reaction Ru(EtCp)2* → Ru(EtCp)* + (EtCp)* on Ru(10-15) precovered with 5.9 O per nm², slab area 1.69 × 10⁻¹⁴ cm² per cell
functional: harmonic transition-state theory on RPBE//rev-vdW-DF2
remark: the layer rearranges into a higher form than its reference, and a lower one may exist; an adsorbate's ring lies on the surface, and has nearly left its metal; an adsorbed state may be short-lived; the search may have missed a lower arrangement of the layer; may be too fast, as any rise to the separated fragments isn't counted; the reactant is unbound in this method, so this means little
decadic logarithm of the forward rate coefficient in s⁻¹ at 200 °C: 9.7
decadic logarithm of the forward rate coefficient in s⁻¹ at 300 °C: 10.3
decadic logarithm of the forward rate coefficient in s⁻¹ at 400 °C: 10.8

amorphous In-Ga oxide (In:Ga = 2:1), O atom (bonded to 3 In and 1 Ga at 1.89 to 2.28 Å), defect-free, quenched sample 8
functional: r²SCAN with semicore states
remark: such values missed their lab check; a learned potential made the glass
C_Q(¹⁷O): 2.86 MHz

CaMgSi2O6 with an amorphous structure, reaction Mg-O + HF → Mg-F + H-O of one molecule with one Mg-O bond, at one 1.92 Å bond picked for a low transition state, with the attacked Mg bonded to 5 O, and the leaving O to 1 Si, 1 Mg and 1 Ca at angles of 119° and 131° to the bond, in the product
functional: r²SCAN+rVV10
remark: a learned potential made the glass; other bonds change too; the molecule falls apart with no barrier; the attacked bond doesn't fully break
QTAIM charge of the attacked Mg center: 1.70 e
q_Bader(leaving O): -1.53 e
QTAIM charge of the molecule's F atom: -0.86 e
partial charge (Bader) on the transferred H: 0.69 e

amorphous In-Ga-Zn oxide (In:Ga:Zn = 2:1:3), O atom (bonded to 3 In and 1 Zn; 3.21 Å from the defect) at an O vacancy holding one H (charge -1; as H on metal; the missing O was bonded to 2 In, 1 Ga and 1 Zn; nearest metals In at 2.0 Å, In at 2.2 Å, Zn at 2.5 Å, Ga at 3.0 Å and Zn at 3.1 Å)
functional: LAK on r²SCAN geometries
remark: such values missed their lab check; a learned potential made the glass; metals trap two of the electrons, and in HSE06 such forms are almost never as stable as charge +1
C_Q(¹⁷O): 2.56 MHz

rutile tin(IV) oxide in P42/mnm, No. 136, Cr_{Sn}, charge -1, spin 3/2, about D2h symmetry, nucleus: Sn with 6 O at 2.03 to 2.09 Å, 3.68 Å from the atom with the most spin, mean of 4 alike
functional: PBEsol on HSE06 geometries
remark: not a gapped ground state in this method
Voronoi spin population of the atom: 0.005 electrons

m-HfO2 (-101) slab in vacuum (P21/c, 8 cation layers), 3 H2O adsorbed on each surface per 35 Å² cell
functional: one-shot HSE06 on r²SCAN+rVV10 orbitals and geometries
remark: not checked against measurements; sensitive to the arrangement of H; the k-mesh can miss a band edge
electron affinity E_vac − EC (bulk EC, avg. of both faces): 1.29 eV

the reactant complex of the gas-phase oxidative addition TaHCp2 + SiH4 → TaH2(SiH3)Cp2, triplet
functional: ωB97X-D3(BJ)
relative entropy at 298 K and 1 bar (vs. separated reactants): -111.4 J/(mol K)
sum of Hirshfeld atomic charges Σq over the fragment from reactant 1: 0.06 e
integrated spin density on the atoms of reactant 1: 1.96

hydrogenated amorphous silicon carbonitride (SiCN:H) with 21% H (modelled as Si46N32C26H28), one HCl molecule, at one cell's bottleneck, in a ring of 10 Si, 6 C and 4 N atoms, centred 1.77 Å from the nearest atom of the undisturbed glass, closest contact H to H 1.42 Å
functional: r²SCAN on r²SCAN+rVV10 geometries
remark: not checked against measurements; the glass is a bond-switching model; for the intact gas, which may also react with the glass; counted from a lower form of the glass
migration energy Em (deepest site to the peak of the lowest-barrier path across the glass): 1.48 eV